DFT results

A sheet of NbSe2I2 (C2/m) (1 layer) was studied in DFT-LDA, where its ionization energy equals 5.38 eV.